Calculated properties

Within DFT-r2SCAN, LaGaZrO5 in C2/c, #15 is found to have a Δa/a_0 in percent at a ΔV/V_0 of 1% of 0.58, a percentage b-axis strain at 1% volumetric strain of 0.12 and a percentage change in lattice constant c for a volume change of 1% of 0.50.
Within r²SCAN+rVV10, NH4Al(CO3)(OH)2 in Pnma, #62 is found to have a Δa/a_0 in percent at a ΔV/V_0 of 1% of 0.14, a percentage b-axis strain at 1% volumetric strain of 0.83 and a percentage change in lattice constant c for a volume change of 1% of 0.03.
ordered WSe1.5S0.5 in P-6m2, #187 was studied in r²SCAN+rVV10, where its Δa/a_0 in percent at a ΔV/V_0 of 1% equals 0.12 and its percentage change in lattice constant c for a volume change of 1% equals 0.76.
Na2Se2 in P63/mmc was studied in r²SCAN+rVV10, where its Δa/a_0 in percent at a ΔV/V_0 of 1% equals 0.31 and its percentage change in lattice constant c for a volume change of 1% equals 0.38.
Within DFT-r2SCAN, ZrCo6Ge6 in P6/mmm is found to have a Δa/a_0 in percent at a ΔV/V_0 of 1% of 0.39 and a percentage change in lattice constant c for a volume change of 1% of 0.22.
Within r²SCAN+rVV10, YO(NO3) in Pcca is found to have a Δa/a_0 in percent at a ΔV/V_0 of 1% of 0.14, a percentage b-axis strain at 1% volumetric strain of 0.71 and a percentage change in lattice constant c for a volume change of 1% of 0.15.
NbCrSi in P-62m, #189 was studied in DFT-r2SCAN, where its Δa/a_0 in percent at a ΔV/V_0 of 1% equals 0.33 and its percentage change in lattice constant c for a volume change of 1% equals 0.34.
Within DFT-r2SCAN, ScIn(BO3)2 in R-3, #148 is found to have a Δa/a_0 in percent at a ΔV/V_0 of 1% of 0.21 and a percentage change in lattice constant c for a volume change of 1% of 0.58.